Formula & Symmetry & Case & Functional & Remark & Result \\
\hline
amorphous In-Ga-Zn oxide (In:Ga:Zn = 10:1:1) & - & In atom (bonded to 6 O; 3.75 Å from the defect) at an O vacancy (charge 0; the missing O was bonded to 4 In; nearest metals In at 1.7 Å, In at 2.0 Å, In at 2.5 Å, In at 2.9 Å and Zn at 3.7 Å) & LAK on r2SCAN geometries & such values missed their lab check, which had only other elements; a learned potential made the glass & ¹¹⁵In quadrupole coupling C_Q (eQV_zz/h) 245 MHz \\
amorphous ternary oxide containing indium and zinc in a mole ratio of 5 to 1 & - & In atom (bonded to 6 O; 3.83 Å from the defect) (the lower in shift of 2 such) at an O vacancy holding one H (charge +1; as H on metal; the missing O was bonded to 2 In and 1 Zn; nearest metals Zn at 1.9 Å, In at 2.2 Å, In at 2.6 Å, Zn at 2.7 Å and In at 3.3 Å) & DFT-r2SCAN & not checked against measurements; a learned potential made the glass; includes a lasting rearrangement of the glass; without the cell's charged background, about 0.2 eV higher per unit of positive charge; with the core hole its sign may differ & In 1s binding energy shift without final-state effects, relative to the In average in the defect-free film -0.38 eV; initial-state ΔBE(In 1s) vs. the same atom without the defect 0.04 eV \\
vacancy-compensated Ca-doped ZrO$_{2}$ in the antipolar Pbca structure, 6.25% Ca on cation sites, 3.12% V_O on O sites & - & clamped to the polar phase's (111) plane at 0% biaxial strain, in its own lowest orientation, one quasi-random Zr30Ca2O62 cell & r2SCAN+rVV10 & not checked against measurements; the polar phase is strongly distorted & relative energy with respect to the ferroelectric Pca2_1 film -11.9 meV per formula unit \\
α-quartz silica & P3$_{2}$21, #154 & H$_\text{i}$–Zr$_\text{Si}$ pair, net spin 0 μB at charge +1 and 1 μB at charge 0 & DFT-r2SCAN & one charge is never the lowest (negative U); from an extrapolated curve; such barriers missed their lab check, and real ones can be far lower & electron capture barrier E$_{b}$ (classical, CCD, initial charge state q = +1) 0.09 eV \\
hydroxylated m-HfO$_{2}$($\bar{1}$11) surface (OH coverage: 2.3 nm⁻² terminal, 2.3 nm⁻² bridging) & - & band of the symmetric C-H stretch of CH3 bonded to C (one mode per cell) at the reacting site after the step O-H* + AlEt3 → O-AlEt2* + C2H6, 1.3 nm² cell & DFT-PBEsol & not checked against measurements; the product may have lower forms; rough, from few k-points & per-cell infrared absorption intensity summed over x and y in the surface plane 62 km/mol \\
Ti(C6H6) adsorbed on Si/Ti-terminated C54-TiSi2(131) (axes a < b < c) & - & - & r2SCAN+rVV10//rev-vdW-DF2 & the same calculation in rev-vdW-DF2 missed its lab check & energy of formation from Ti(s), CH$_{4}$(g) and H$_{2}$(g) 4.97 eV \\
a-In–Ga–Zn–O with cation ratio In:Ga:Zn = 1:3:2 & - & O atom (bonded to 2 Ga and 1 Zn; 2.88 Å from the defect) at interstitial H (charge -1; as a hydroxyl; nearest metals Ga at 2.3 Å, Zn at 2.5 Å, Zn at 3.0 Å, In at 3.2 Å and Zn at 3.4 Å) & DFT-r2SCAN & such values missed their lab check; a learned potential made the glass; metals trap two of the electrons, and in HSE06 such forms are almost never as stable as charge +1 & ¹⁷O quadrupole coupling C_Q (eQV_zz/h) 4.96 MHz; quadrupolar asymmetry parameter η$_{Q}$ 0.15 \\
wz-AlN with a cation-site Fe concentration of 16.7% & - & stress-free, one quasi-random Al40Fe8N48 cell, uniform polarization reversal through the layered hexagonal structure & DFT-r2SCAN & not checked against measurements; an electronic state is unsure & transition-state energy for polarization switching, relative to the initial polar state 208.8 meV per formula unit; relative energy of the reversed state (initial state = 0, dopants not redistributed) -0.1 meV per formula unit; ferroelectric polarization P$_{s}$ along c, half of the total reversal 2P_s 125.2 μC/cm² \\